DFT results

transition-state theory on r2SCAN+rVV10 run on mono-H-terminated Si(111), one H per top-layer Si, etch step I(g) → I (on the site's own Ge), with the surface's Ge-I parted (the first reaction of I• near the Ge-Si back bond of (*Si)GeI3), 1.15 nm² supercell (remark: this method missed its lab check on barriers; a barrierless path may exist; another bond may react more easily; semilocal DFT tends to lower or remove radicals' barriers; without the halogen atom's spin-orbit coupling) finished: log10 of the pseudo-first-order rate constant in s⁻¹ per free site, from the gas at 1 Torr and 250 °C = 1.5, log10 of the pseudo-first-order rate constant in s⁻¹ per free site, from the gas at 1 Torr and 600 °C = 2.5
transition-state theory on HSE06-D3(BJ)//r2SCAN+rVV10 run on hydroxylated α-quartz SiO2(0001) with 9.7 geminal silanols per nm², etch step (*O)2SiF2 + H2O(g) → (*O)SiF2(OH) + *OH (H2O breaking the Si-O back bond), 1.44 nm² supercell (remark: r2SCAN+rVV10 missed its lab check on barriers) finished: log10 of the pseudo-first-order rate constant in s⁻¹ per free site, from the gas at 1 Torr and 250 °C = -5.8, log10 of the pseudo-first-order rate constant in s⁻¹ per free site, from the gas at 1 Torr and 600 °C = -2.7, log10 of the rate constant (s⁻¹) from the adsorbed state at 25 °C = -11.7, log10 of the rate constant (s⁻¹) from the adsorbed state at 250 °C = -1.8, log10 of the rate constant (s⁻¹) from the adsorbed state at 600 °C = 3.5
transition-state theory on RPBE//r2SCAN+rVV10 run on Si0.5Ge0.5(100)-2×1 capped with one H per dimer atom, etch step (*Ge)2(*GeH)SiH + HCl(g) → (*Ge)2SiHCl + *GeH2 (HCl breaking the Si-Ge dimer bond), initial bond lengths at one Si site: Si–H 1.49 Å, Si–Ge 2.38, 2.39, 2.44 Å, cell area 1.22 nm² (remark: r2SCAN+rVV10 missed its lab check on barriers; one random arrangement of the alloy) finished: log10 of the pseudo-first-order rate constant in s⁻¹ per free site, from the gas at 1 Torr and 25 °C = -22.9, log10 of the pseudo-first-order rate constant in s⁻¹ per free site, from the gas at 1 Torr and 250 °C = -11.7, log10 of the pseudo-first-order rate constant in s⁻¹ per free site, from the gas at 1 Torr and 600 °C = -5.6